CoIrZn6 (space group Pmm2), (010) surface, ending in 1.5 Zn (out of 2 Zn) over IrZn / r²SCAN / workfunction: 3.92 eV